DFT results

TiMoNiAl5 (P2) by DFT (r2SCAN) => density of states within about 0.2 eV of the Fermi level 0.594 states/eV per atom
alpha-MoB by mBEEF => density of states within about 0.2 eV of the Fermi level 0.307 states/eV per atom